Crystal  Case  Theory  Remark  Result
Re-for-Ru substitution in amorphous Ru50Ta50  averaged over sites  PBEsol on r²SCAN geometries  not checked against measurements; a learned potential made the glass; only 2 sites gave a value; sites were chosen for an easy hop of the host's atom  binding energy of the solute–V_Ru pair at neighbouring sites (positive = bound) -0.19 eV; vacancy-mediated migration barrier into an adjacent Ru vacancy 0.63 eV
Ag-for-Ru substitution in amorphous Ru50Ta50  averaged over sites  r²SCAN  not checked against measurements; a learned potential made the glass; only 1 site gave a value; sites were chosen for an easy hop of the host's atom  binding energy of the solute–V_Ru pair at neighbouring sites (positive = bound) 0.17 eV; vacancy-mediated migration barrier into an adjacent Ru vacancy 0.70 eV
Sn-for-Ru substitution in amorphous Ru50Ta50  averaged over sites  r²SCAN  not checked against measurements; a learned potential made the glass; only 1 site gave a value; sites were chosen for an easy hop of the host's atom  binding energy of the solute–V_Ru pair at neighbouring sites (positive = bound) 0.36 eV; vacancy-mediated migration barrier into an adjacent Ru vacancy 0.80 eV
Ge on Ru's site in amorphous Ru50Ta50  mean over sites  RPBE on r²SCAN geometries  not checked against measurements; a learned potential made the glass; only 1 site gave a value; sites were chosen for an easy hop of the host's atom  binding energy of the solute–V_Ru pair at neighbouring sites (positive = bound) 0.22 eV; vacancy-mediated migration barrier into an adjacent Ru vacancy 0.89 eV
Rh on Ru's site in amorphous Ru50Ta50  mean over sites  r²SCAN  not checked against measurements; a learned potential made the glass; only 2 sites gave a value; sites were chosen for an easy hop of the host's atom  binding energy of the solute–V_Ru pair at neighbouring sites (positive = bound) 0.07 eV; vacancy-mediated migration barrier into an adjacent Ru vacancy 0.69 eV
Si-for-Ru substitution in amorphous Ru37Ta37N26  averaged over sites  RPBE on r²SCAN geometries  not checked against measurements; a learned potential made the glass; only 1 site gave a value; sites were chosen for an easy hop of the host's atom  binding energy of the solute–V_Ru pair at neighbouring sites (positive = bound) 0.50 eV; Q − Q_self for the vacancy hop, with Ru as the self-diffusing atom (barrier difference less binding) -0.64 eV
Al on Ru's site in amorphous Ru37Ta37N26  mean over sites  PBEsol on r²SCAN geometries  not checked against measurements; a learned potential made the glass; only 1 site gave a value; sites were chosen for an easy hop of the host's atom  binding energy of the solute–V_Ru pair at neighbouring sites (positive = bound) 0.04 eV; vacancy-mediated migration barrier into an adjacent Ru vacancy 1.44 eV; Q − Q_self for the vacancy hop, with Ru as the self-diffusing atom (barrier difference less binding) -0.65 eV